crystal  symmetry  case  theory  remark  result
orthorhombic Al2NiRu2Nb  Amm2, No. 38  -  r2SCAN meta-GGA  -  DOS near EF (about ±0.2 eV) 0.601 states/eV per atom
monoclinic Ga5AlIn2P6Sb2  Cm, No. 8  -  DFT (PBEsol)  -  formation energy per atom -0.21 eV per atom
AlNi4  -  thin (001)-oriented layer, ~7 Å thick, outermost Al replaced by In  PBEsol+DMFT  -  largest paramagnetic-state d-shell local moment at long times 0.295 Bohr magnetons; max. instantaneous d moment 1.004 Bohr magnetons; quasi-particle mass in units of the bare band mass 2.045
hexagonal AgAu3 (0001)  P63/mmc, No. 194  9.6 Å thick film  SevenNet-l3i5 (machine-learned potential)  -  E_surf 0.64 J/m²
triclinic AgSeO3  P-1, No. 2  -  HSE06+D3(BJ)  -  calculated electronic band gap 0.65 eV
tetragonal InNi2Lu2  P4/mbm, No. 127  Ga substitutional on In, 1 in every 6 substituted  HSE06 hybrid DFT  -  DOS near EF (about ±0.4 eV) 0.440 states/eV per atom
cubic Hf4B3C  Pm-3m, No. 221  -  DFT (PBEsol)  doubtful  HfC–HfB mixing energy (Fm-3m endmembers as reference) 23.89 meV per atom
Rh7Pt2  P-31m  -  DFT (PBEsol)  -  mean atomic volume 13.9 Å³/atom
AuCuSn2  P-3m1  (10-10) surface, 7.3 Å film  PET-OMAD-S (machine-learned potential)  -  E_surf 0.74 J/m²
Ba4Au2AsP  P2/m  neutral Cu interstitial, 32-atom cell, from the pure elements  DFT (PBEsol)  -  ΔEf 0.35 eV
rhombohedral Pb7S6Te  R-3m, No. 166  As substitutional on Te, 1 in every 4 substituted  r²SCAN+SOC  -  substitution energy 1.19 eV
orthorhombic Y4CBi2  Fmmm, No. 69  -  HSE06 hybrid DFT  -  DOS near EF (about ±0.4 eV) 0.612 states/eV per atom